First-principles data

CaZn₄Ge₃ in P4/mmm was studied in DFT (r2SCAN), where its states at the Fermi level equals 0.17 per eV per atom.
Within DFT (r2SCAN), RhAuAl₂ in Cm is found to have a states at the Fermi level of 0.30 per eV per atom.
Ca4Au5Sn3 in Cm was studied in DFT (r2SCAN), where its states at the Fermi level equals 0.36 per eV per atom.
TbFe4P12 in Im-3 was studied in DFT (r2SCAN), where its states at the Fermi level equals 0.37 per eV per atom.
Within DFT (r2SCAN), HfRh₈ in I4/mmm is found to have a states at the Fermi level of 1.11 per eV per atom.
SrLaIn₄ in Imm2 was studied in DFT (r2SCAN), where its states at the Fermi level equals 0.55 per eV per atom.
Within DFT (r2SCAN), La₁₀Sn₃P₃ in P-62m is found to have a states at the Fermi level of 0.78 per eV per atom.
Within DFT (r2SCAN), Sr₂MgZn₃Ga₄ in P-4m2 is found to have a states at the Fermi level of 0.40 per eV per atom.